DFT results

adsorbed Pd monomer on two Pd monolayers grown pseudomorphically on Ru(0001)
functional: r²SCAN+rVV10
remark: the added element's arrangement is assumed
d_min(adatom–Pd) at the lowest-energy adsorption site: 2.58 Å
zad − z_top(clean) at the lowest-energy site: 2.00 Å
QTAIM (Bader) charge at the minimum-energy site: 0.06 e
abs(μ_spin) on the adatom (Hirshfeld, lowest site): 0.21 μB
E_hcp − E_fcc: 0.036 eV